Calculated properties

r2SCAN+rVV10 run on SnSSe on ZrSe₂ with the Se plane at the interface (Se-Sn-S upward), sliding from AbC AcB to AbC BaC stacking, site order bottom to top, uppercase = anion, coherently strained layers (remark: not checked against measurements) finished: lattice constant a = 3.763 angstrom, biaxial strain Δa/a0 of the ZrSe₂ sheet = -0.76 %, in-plane biaxial strain of the SnSSe (Se-Sn-S, bottom to top) layer = 0.70 %, absolute vacuum-level offset across a lone SnSSe layer on this lattice = 0.301 V, change in electrostatic potential difference across the slab (vacuum above minus vacuum below) = -106.0 mV, reversible 2D polarisation P⊥ (half the absolute change in perpendicular dipole moment per unit area) = 0.469 pC/m
r2SCAN+rVV10 run on AbbA/CaaC/BccB/CbbC-stacked 4-layer GaSe, stacking written from the bottom layer up, anion sites capitalized finished: lattice parameter fixed to that of the isolated monolayer = 3.751 angstrom
r2SCAN+rVV10 run on a parallel bilayer of GaSe-type AlSe on PtSe2 sliding from AbC AbbA to AbC BccB stacking, sites lettered from the bottom, anions in capitals, strained to a common lattice (remark: not checked against measurements) finished: lattice constant a = 3.714 angstrom, biaxial strain Δa/a0 of the PtSe₂ sheet = 0.73 %, biaxial strain of the GaSe-type AlSe layer = -0.73 %, change in electrostatic potential difference across the slab (vacuum above minus vacuum below) = -90.7 mV, reversible 2D polarisation P⊥ (half the absolute change in perpendicular dipole moment per unit area) = 0.402 pC/m, interlayer binding energy (in AbC BccB stacking) = 15.98 meV/Å²
LDA run on PtSSe/HfS₂ heterobilayer (PtSSe on top, ordered Se-Pt-S from the bottom) under interlayer sliding from AbC AbC to AbC BcA stacking, site order bottom to top, uppercase = anion, coherently strained layers (remark: not checked against measurements) finished: lattice constant a = 3.580 angstrom, change in electrostatic potential difference across the slab (vacuum above minus vacuum below) = 68.8 mV, reversible 2D polarisation P⊥ (half the absolute change in perpendicular dipole moment per unit area) = 0.305 pC/m, interlayer slip barrier from AbC AbC stacking = 32.24 meV per unit cell, energy barrier per unit area for interlayer sliding away from AbC AbC stacking = 2.904 meV/Å², sliding barrier relative to AbC BcA stacking = 6.19 meV per unit cell
r2SCAN+rVV10 run on HfSSe on HfS₂ with the S plane at the interface (S-Hf-Se upward), sliding from AbC AcB to AbC BaC stacking, site order bottom to top, uppercase = anion, coherently strained layers (remark: not checked against measurements) finished: lattice constant a = 3.656 angstrom, biaxial strain Δa/a0 of the HfS₂ sheet = 0.80 %, in-plane biaxial strain of the HfSSe (S-Hf-Se, bottom to top) layer = -0.83 %, absolute vacuum-level offset across a lone HfSSe layer on this lattice = 0.040 V, change in electrostatic potential difference across the slab (vacuum above minus vacuum below) = -48.9 mV, reversible 2D polarisation P⊥ (half the absolute change in perpendicular dipole moment per unit area) = 0.216 pC/m
LDA run on 6-layer AbACaCAbABcBCaCAbA WSe₂, stacking written from the bottom layer up, anion sites capitalized (remark: not checked against measurements) finished: lattice parameter fixed to that of the isolated monolayer = 3.252 angstrom, out-of-plane potential difference (top minus bottom, in vacuum) = -196.9 mV, out-of-plane dipole moment per unit area P_2D (positive upward) = -1.743 pC/m